{"compound": "epsilon-FeSi-type nickel monosilicide(001) surface", "system": "4.5 Å film", "method": "PBE", "remark": "doubtful: it includes the strain energy of another functional's geometry", "specific surface energy [J m⁻²]": 0.9}
{"compound": "ordered Cs0.5K0.5F(110) surface", "space_group": "P4/mmm", "system": "11.7 Å film", "method": "SCAN", "remark": "doubtful: it includes the strain energy of another functional's geometry", "specific surface energy [J m⁻²]": 0.1}
{"compound": "Al2BN3(100) surface", "space_group": "Cmc21", "system": "13.4 Å film", "method": "r2SCAN+D4", "specific surface energy [J m⁻²]": 3.1}
{"compound": "NbFeCoSi(110) surface", "space_group": "F-43m", "system": "6.2 Å film", "method": "PBEsol", "specific surface energy [J m⁻²]": 2.2}
{"compound": "ZrNi4As2(001) surface", "space_group": "P42/mnm", "system": "5.6 Å film", "method": "PBEsol", "specific surface energy [J m⁻²]": 1.9}
{"compound": "rock-salt silicon carbide(001) surface", "space_group": "Fm-3m", "system": "16.2 Å film", "method": "r²SCAN", "remark": "doubtful: it includes the strain energy of another functional's geometry", "specific surface energy [J m⁻²]": 1.4, "measured": "SiC (phase not stated): mean surface energy = 2.8 J/m² (ceramic)"}
{"compound": "beta-tin(001) surface", "system": "11.1 Å film", "method": "r2SCAN+rVV10", "remark": "doubtful: it includes the strain energy of another functional's geometry", "specific surface energy [J m⁻²]": 0.7, "measured": "Sn (I41/amd): mean surface energy = 0.685 J/m² (solid-vapour, at the melting point)"}
{"compound": "ordered Hf0.5Ti0.5O2(100) surface", "space_group": "P-421m", "system": "4.7 Å film", "method": "MACE-MPA-0 (machine-learned potential)", "specific surface energy [J m⁻²]": 0.8}
{"compound": "YNbN2S(11-20) surface", "space_group": "P-6m2", "system": "5.5 Å film", "method": "PET-OMat-S (machine-learned potential)", "specific surface energy [J m⁻²]": 0.9}
{"compound": "Ga2Al3As4Sb", "space_group": "R3m", "system": "(11-20) surface, 6.1 Å film", "method": "PET-OMAD-S (machine-learned potential)", "specific surface energy [J m⁻²]": 0.7}
{"compound": "CdSnO3 (cadmium metastannate)", "space_group": "Pnma", "system": "(001) slab, 8.3 Å film", "method": "r2SCAN+D3(BJ)", "remark": "doubtful: it includes the strain energy of another functional's geometry", "specific surface energy [J m⁻²]": 1.6}
{"compound": "4H-silver(0001) surface", "system": "7.0 Å film", "method": "PBEsol", "remark": "doubtful: the k-mesh, or the interpolation on it, may be too coarse", "specific surface energy [J m⁻²]": 1.0, "measured": "Ag (Fm-3m): mean surface energy = 1.14 J/m² (crystal-vapor)"}
{"compound": "chalcostibite CuSbS2", "space_group": "Pnma", "system": "(100) surface, 6.0 Å film", "method": "PET-OMat-S (machine-learned potential)", "specific surface energy [J m⁻²]": 0.4}
{"compound": "ordered MgS0.6Se0.4(010) surface", "space_group": "Cm", "system": "6.1 Å film", "method": "PBEsol", "specific surface energy [J m⁻²]": 0.6}
{"compound": "LaCuOSe (lanthanum copper oxyselenide)", "space_group": "P4/nmm", "system": "(100) slab, 8.0 Å film", "method": "PW91", "remark": "doubtful: it includes the strain energy of another functional's geometry", "specific surface energy [J m⁻²]": 0.7}
{"compound": "CoPtSi4(101) surface", "space_group": "P4/mmm", "system": "12.8 Å film", "method": "MACE-MPA-0 (machine-learned potential)", "specific surface energy [J m⁻²]": 1.2}